Calculated properties

We ran r2SCAN on r2SCAN+rVV10 geometries on a C atom (bonded to H and 2 C; one of 3 alike) of intact adsorbed pyridine on amorphous InGaZnO$_4$ bearing 6.9 OH groups per square nanometer (adsorbed at an areal density of 0.86/nm²) (remark: one small patch, and a learned potential made the glass; the surface is metastable, as it has a lower form; a bond of the surface opens) and found that its Bader charge of C (ground state) is 0.01 e, its Bader charge of C (with the core hole, counting its charge) is -1.20 e, its adsorbate's gain of Bader electrons with the core hole (which overstates the charge transfer) is 0.15 and its range of the initial-state C 1s shifts over the like atoms (highest less lowest) is 0.31 eV.
We ran r2SCAN on Ta substituting for Rh at the Σ3 (112)[1-10] symmetric tilt grain boundary in RhAl with the CsCl structure (one solute per 0.87 nm² of boundary area) (remark: not checked against measurements) and found that its segregation energy from a substitutional site in bulk RhAl (negative if bound) (most stable site) is -1.19 eV.
We ran scalar-relativistic r2SCAN on an isolated He⁰–V⁰ atom pair (best candidate found for the electronic ground state) and found that its highest occupied orbital energy (0.25 Å apart) is -3.56 eV, its highest occupied orbital energy (0.3 Å apart) is -3.65 eV, its highest occupied orbital energy (0.35 Å apart) is -3.63 eV, its highest occupied orbital energy (0.4 Å apart) is -3.50 eV, its highest occupied orbital energy (0.45 Å apart) is -3.30 eV and its highest occupied orbital energy (0.5 Å apart) is -4.67 eV.
We ran r2SCAN-D4/SMD//B3LYP-D4 on the aqueous cleavage of the Si-O bond of Si(CH2SiH3)(OH)2-OSiH3 (a cluster model of a low-k film or a silane's monolayer) by HF (3 further explicit waters, etchant at 1 mol/L, associative path) (remark: this method missed its lab check; in ωB97M-V/SMD it lies below a neighboring minimum, so is no barrier from that side) and found that its Gibbs energy of the second transition state relative to the separated reactants (H transfer, 25 °C) is 44.9 kJ/mol and its Gibbs energy of the third transition state relative to the separated reactants (Si-O breaks, 25 °C) is 43.4 kJ/mol.
We ran r2SCAN on an O atom (bonded to 2 In and 1 Zn; 3.01 Å from the defect) at an O vacancy holding one H (charge +1; as H on metal; the missing O was bonded to 2 In and 1 Zn; nearest metals Zn at 1.8 Å, In at 2.0 Å, In at 2.3 Å, In at 3.3 Å and Zn at 3.5 Å) in amorphous In-Ga-Zn-O (In:Ga:Zn = 2:1:3) (remark: such values missed their lab check; a learned potential made the glass) and found that its quadrupole coupling C_Q of ¹⁷O is 5.24 MHz and its field-gradient asymmetry η is 0.46.
When a Zn substitutional on Cu (Zn$_{Cu}$) in cuprite (dicopper oxide) is calculated with r2SCAN with HSE06 band edges (remark: this method missed its lab check on levels), the zero phonon line (hole capture at charge 0) is 1.30 eV, the relaxation energy (hole capture at charge 0) is 0.09 eV, the mean phonon energy (hole capture at charge 0) is 39 meV, the classical barrier to nonradiative capture (hole capture at charge 0) is 3.93 eV and the emission width at 300 K (hole capture at charge 0) is 0.18 eV.
We ran PBE0-D3(BJ) on r2SCAN+rVV10 geometries on the reaction Si-O + HCl → Si-Cl + H-O of one molecule with one Si-O bond in phosphosilicate glass with one P to eight Si (modelled as Si32P4O74) (at one 1.62 Å bond picked as typical, with the attacked Si bonded to 4 O, and the leaving O to 2 Si at an angle of 141° to the bond) (remark: the glass is a bond-switching model; the highest of 2 saddles) and found that its calculated gap of the cell at Γ (at the transition state) is 5.75 eV.
We ran r2SCAN+rVV10 on Cr-doped, O-deficient tetragonal Hf$_{0.5}$Zr$_{0.5}$O$_2$ (P42/nmc) with Cr on 18.8% of cation sites and compensating vacancies on 4.69% of O sites (no applied stress, one SQS realization with cell contents Hf$_{13}$Zr$_{13}$Cr$_6$O$_{61}$) (remark: the tetragonal cell is distorted, and is tetragonal only on average) and found that its effective coordination number of Cr is 5.4, its mean bond length of Cr is 1.976 Å, its effective coordination number of Hf is 6.5, its mean bond length of Hf is 2.127 Å, its effective coordination number of Zr is 6.3 and its mean bond length of Zr is 2.131 Å.
We ran r2SCAN+rVV10 on one Sc atom on free-standing pristine monolayer h-BN (at the transition state for passing through) and found that its deformation energy of the sheet is 13.01 eV.
When the product adduct of the vapor-phase abstraction step MoF$_5$ + SiH$_3$ → MoF$_4$ + SiH$_3$F (triplet spin state) is calculated with ωB97M-V//ωB97X-D3(BJ) (remark: not checked against measurements), the enthalpy at 298 K relative to the separated reactants is -299.6 kJ/mol.
We ran r2SCAN on interstitial O in a stack of monoclinic HfO$_2$(010) sandwiched between W(110) electrodes (at interface 2, 1.6 Å away from the last atomic plane of the electrode, 9.4×10¹³ cm⁻²) (remark: one site in one model) and found that its number of Bader electrons that the electrode gains from the defect is -0.93, its length of the O atom's shortest bond, to Hf is 2.11 Å and its Bader charge of the O atom is -1.32 e.
When SiH$_2$I(ads) → SiH$_2$(ads) + I(ads) on CoSi(100) with mixed Co/Si termination is calculated with r2SCAN+rVV10//rev-vdW-DF2 (remark: the same calculation in rev-vdW-DF2 missed its lab check; the saddle has no imaginary mode on a rigid slab; the slab's lower magnetic state isn't used), the activation barrier from the adsorbed reactant is 0.17 eV.
When a perfect crystal of hcp Ru (pulled normal to (10-12) at 0 K with the lateral lattice held and no shear, in its smallest cell, which allows no slip) is calculated with RPBE (remark: not checked against measurements), the ideal tensile strength (the highest normal stress) is 35.6 GPa.
When the gas-phase reaction TeH(OMe) → TeH + OMe is calculated with a collision-limit estimate on PBE0-D3(BJ) (remark: not checked against measurements; spin-orbit coupling is treated only roughly), the log10 of an upper bound on the high-pressure rate constant in s⁻¹ (200 °C) is -3.5, the log10 of an upper bound on the high-pressure rate constant in s⁻¹ (300 °C) is 0.1 and the log10 of an upper bound on the high-pressure rate constant in s⁻¹ (400 °C) is 2.6.
When the reaction AlBr2I* → AlBr2* + I* on Al-terminated γ-TiAl(110) is calculated with RPBE//rev-vdW-DF2 (remark: the saddle is mainly another motion than the bond's breaking), the activation barrier from the adsorbed reactant is 0.06 eV and the energy of the transition state relative to the gas-phase reactant is -1.22 eV.
We ran ωB97M-V//r2SCAN+rVV10 on the reaction O-H* + Hf(MeCp)2Me(OMe) → O-Hf(MeCp)2(OMe)* + CH4 (Hf(MeCp)2Me(OMe) = methoxo(methyl)bis(methylcyclopentadienyl)hafnium) at a full inhibitor layer of acetic acid (bound by AcOH + OH* → C2H3O2* + H2O; 3.4 per nm²) on amorphous SiO$_2$ surface bearing 4.1 OH groups per nm² (surface cell area 1.45 nm²) (remark: not checked against measurements; a spectator ligand has slipped on or left its metal; one patch of a glass that a learned potential made; the slab has a lower form) and found that its reaction energy (from the separated reactants to the adsorbed products) is -1.04 eV and its reaction energy (from the separated reactants to the separated products) is -0.87 eV.
We ran r2SCAN+rVV10 on a freestanding HfO$_2$ membrane with (101) faces and 5 cation layers, derived from the tetragonal P42/nmc polymorph (indexing cell: 3.6 × 3.6 × 5.2 Å, surface substitution: O → 2 F, count on each face: 1 per 45 Å² cell) (remark: not checked against measurements; it may have no barrier to the lower form; only metastable) and found that its mean bond length of F bound to 1 cation (at the surface) is 1.90 Å, its mean Bader charge of F bound to 1 cation (at the surface) is -0.68 e, its mean bond length of F bound to 2 cations (at the surface) is 2.22 Å, its mean Bader charge of F bound to 2 cations (at the surface) is -0.78 e, its mean bond length of O bound to 3 cations (at the surface) is 2.15 Å and its mean Bader charge of O bound to 3 cations (at the surface) is -1.32 e.
We ran rev-vdW-DF2 with HSE06 band edges on Ag on Si's site in GeSi3 in P-4m2 (an ordered alloy, on the 2g site with 2 Si + 2 Ge neighbours at a mean 2.38 Å, with the pure elements as reservoirs) (remark: not checked against measurements) and found that its formation energy with Fermi level in mid gap is 2.35 eV and its most stable charge with Fermi level in mid gap is 0.00 e.
We ran rev-vdW-DF2 on cyclo[C(CCH)CHCHCHCH]* → cyclo[C(CCH)CCHCHCH]* + H* on Al/Co-terminated CoAl(110) (remark: not checked against measurements) and found that its reaction energy (each species adsorbed separately) is 0.04 eV.
We ran r2SCAN+rVV10 on a slab model of the monoclinic ZrO$_2$ (111) surface (P21/c, free-standing, 5 cation layers) (O → 2 F substitution, 2 per 49 Å² on each side) (remark: not checked against measurements) and found that its effective coordination number in cation layer 1 (counted from the surface, mean of both faces) is 6.0, its effective coordination number in cation layer 2 (counted from the surface, mean of both faces) is 6.6 and its effective coordination number in cation layer 3 (counted from the surface, mean of both faces) is 6.8.
When Cu substituting for Ni at the (011) twin boundary in MnP-type NiSi (one solute atom per 0.66 nm²) is calculated with RPBE (remark: not checked against measurements), the segregation energy from a substitutional site in bulk NiSi (negative if bound) (most stable site) is -0.27 eV.
When an O substitutional on N paired with a B vacancy (O$_{N}$–V$_{B}$) in c-boron nitride (most stable geometry for each charge state) is calculated with r2SCAN (remark: not checked against measurements), the relaxation volume (charge -1, Fermi level at the valence band top) is 1.0 Å³, the relaxation volume (charge -1, Fermi level at the conduction band bottom) is 0.5 Å³, the slope of the formation energy with tensile biaxial strain in the (001) plane (charge -1, Fermi level at the valence band top, minimum over orientations) is -74 meV/%, the slope of the formation energy with tensile biaxial strain in the (001) plane (charge -1, Fermi level at the valence band top, maximum over orientations) is -23 meV/%, the slope of the formation energy with tensile strain under uniaxial stress along [110] (charge -1, Fermi level at the valence band top, minimum over orientations) is -55 meV/% and the slope of the formation energy with tensile strain under uniaxial stress along [110] (charge -1, Fermi level at the valence band top, maximum over orientations) is 13 meV/%.
When cubic elemental silicon in Fd-3m, #227 (under (001)[110] shear, all other stress components relaxed) is calculated with r2SCAN, the volume change (at 21% shear strain) is -0.7 %, the volume change (at 24.5% shear strain) is -1.1 %, the volume change (at 28% shear strain) is -1.7 %, the volume change (at 29.8% shear strain) is -2.2 % and the volume change (at 31.5% shear strain) is -2.9 %.
When a F substitutional on O paired with a Ga vacancy (F$_{O}$–V$_{Ga}$) in β-gallia (charge -1, spin 1/2, on the Ga site with 4 O at a mean 1.84 Å and the O site with 3 Ga at a mean 1.91 Å, about Cs symmetry, nucleus: Ga with 6 O at 1.91 to 2.09 Å, 1.97 Å from the atom with the most spin, mean of 2 alike) is calculated with DD-PBE0 on HSE06 geometries, the quadrupole coupling eQVzz/h of ⁶⁹Ga is 11.8 MHz and the net spin on the atom (in its Voronoi cell) is -0.007 electrons.
We ran PBEsol on Co_Si substitution at the Σ11 (113)[1-10] STGB in CaF2-type CoSi$_2$ (with 2.13 solute atoms per square nanometre) (remark: the functionals differ on the solute's moment) and found that its magnetic moment of the Co solute is 0.00 μB.
When the first transition state in the aqueous cleavage of the In-As bond of InCl2(H2O)-AsH2 (a cluster model of InAs) by H3PO4 (3 further explicit waters, etchant at 1 mol/L, a path on which the metal first binds the new group; at this point: In-O forms) is calculated with ωB97M-V/SMD//B3LYP-D4, the In-As Wiberg bond order (bond to the leaving group) is 0.96, the intrinsic atomic orbital charge on the central In is 1.01 e, the intrinsic atomic orbital charge on the leaving As is -0.10 e and the In-O Wiberg bond order (forming bond) is 0.13.
When the gas-phase reaction Ru(dmbd)(CO)2 + Si(NH2)4 → RuH(NHSi(NH2)3)(dmbd)(CO)2 (second reactant: a molecular model of an amino group; surface modeled: silicon nitride; dmbd: 2,3-dimethylbutadiene) is calculated with PW6B95-D3(BJ)//ωB97X-D3(BJ) (remark: not checked against measurements; part of the path wasn't followed, so the barrier may be higher), the activation enthalpy at 298 K (from separated reactants, singlet path) is 83.8 kJ/mol.
When interstitial O paired with interstitial O (O$_{i}$–O$_{i}$) in corundum (aluminium oxide) (charge 0, atom: O with 1 O at 1.38 Å and 2 Al at 1.75 to 1.80 Å, part of the defect) is calculated with PBEsol ΔSCF on r2SCAN geometries (remark: such values missed their lab check), the core-level O 1s binding-energy shift (relative to the perfect crystal) is 1.55 eV.
We ran r2SCAN+rVV10 on MoO2Cl2 adsorbed on a full inhibitor layer of CF3C2H4SH (bound by CF3C2H4SH + NH2* → C3H4SF3* + NH3; 3.4 per nm²), less one molecule per cell, on amorphous Si$_3$N$_4$ with 4.3×10¹⁴ cm⁻² NH$_2$ and 4.3×10¹⁴ cm⁻² NH (surface cell area 1.16 nm²) (remark: one patch of a glass that a learned potential made; the reference layer relaxed to a lower form; the slab has a lower form) and found that its shortest distance from the molecule's O to the surface's H is 2.02 Å, its shortest distance from the molecule's Mo to the surface's N is 2.36 Å, its height of the precursor's Mo above the undisturbed layer's top heavy atom is -2.1 Å and its net Bader charge of the adsorbed molecule is -0.16 e.
When the reaction TiCl4(g) + 13 AlH(CH3)2(g) → Al3Ti(s) + 6 Al(CH3)3(g) + 4 Al(CH3)2Cl(g) + 13/2 H2(g) is calculated with ωB97M-V with measured sublimation enthalpies and rev-vdW-DF2's formation energy of the solid (remark: this method missed its lab check), the reaction enthalpy at 298 K is -8.18 eV.
When O$_2$ on hydroxyl-covered rutile SnO$_2$ (110) with μ1-OH and bridging OH densities of 4.7 and 4.7 nm⁻², respectively (molecular adsorption, coverage 0.78 nm⁻²) is calculated with r2SCAN+rVV10 (remark: not checked against measurements; depends on the slab's thickness), the adsorption energy (negative if bound) is -0.15 eV.
We ran r2SCAN on a Si dangling bond (backed by two Ge and one Si) with added H near the interface of HfO2/SiO2 on Si0.75Ge0.25(001) strained to Si (interface 4: lower (001) face of Si$_{0.75}$Ge$_{0.25}$ abutting SiO$_2$, 0.6 Å into Si$_{0.75}$Ge$_{0.25}$) (remark: one site in one model; a lower structure may be missing; the same calculation in HSE06 missed its lab check) and found that its binding energy (positive if bound) relative to a free H atom (charge 0 before and after) is 3.34 eV, its binding energy (positive if bound) relative to a free H atom (Fermi level at the VBM of Si0.75Ge0.25) is 3.34 eV, its binding energy (positive if bound) relative to a free H atom (Fermi level at mid-gap of Si0.75Ge0.25) is 3.34 eV and its binding energy (positive if bound) relative to a free H atom (Fermi level at the CBM of Si0.75Ge0.25) is 3.05 eV.